Computed values

the reaction NbH3Cp2(g) + 4/3 Si3H8(g) → NbSi2(s) + 2 cyclo[CH(SiH3)CHCHCHCH](g) + 23/6 H2(g); RPBE//rev-vdW-DF2 (remark: this method missed its lab check, putting depositions too far uphill); reaction energy from total electronic energies -0.74 eV; Gibbs reaction energy at 200 °C, all gases at 1 bar each -2.77 eV; Gibbs reaction energy at 300 °C, all gases at 1 bar each -3.15 eV; Gibbs reaction energy at 400 °C, all gases at 1 bar each -3.54 eV
reaction Mo(N(CH3)2)4(g) + 8 SiHCl3(g) → MoSi2(s) + 6 SiCl4(g) + 4 CH3NCH2(g) + 6 H2(g); optB88-vdW//rev-vdW-DF2 (remark: this method missed its lab check, putting depositions too far uphill); reaction energy from total electronic energies 2.41 eV; Gibbs reaction energy at 200 °C, all gases at 1 bar each -2.29 eV; Gibbs reaction energy at 300 °C, all gases at 1 bar each -3.10 eV; Gibbs reaction energy at 400 °C, all gases at 1 bar each -3.91 eV
reaction Ti(CH3)2Cp2(g) + Si2H6(g) → TiSi2(s) + 2 CpH(g) + C2H4(g) + 3 H2(g); r2SCAN+rVV10//rev-vdW-DF2 (remark: this method missed its lab check, putting depositions too far uphill); reaction energy from total electronic energies 1.24 eV; Gibbs reaction energy at 200 °C, all gases at 1 bar each -1.36 eV; Gibbs reaction energy at 300 °C, all gases at 1 bar each -1.86 eV; Gibbs reaction energy at 400 °C, all gases at 1 bar each -2.35 eV
reaction IrCl(CO)3(g) + 1/2 Zn(C2H5)2(g) → Ir(s) + 1/2 ZnCl2(g) + 1/2 C2H4(g) + 1/2 C2H6(g) + 3 CO(g); optB88-vdW//rev-vdW-DF2 (remark: this method missed its lab check, putting depositions too far uphill); reaction energy from total electronic energies 1.20 eV; Gibbs reaction energy at 200 °C, all gases at 1 bar each -0.88 eV; Gibbs reaction energy at 300 °C, all gases at 1 bar each -1.27 eV; Gibbs reaction energy at 400 °C, all gases at 1 bar each -1.66 eV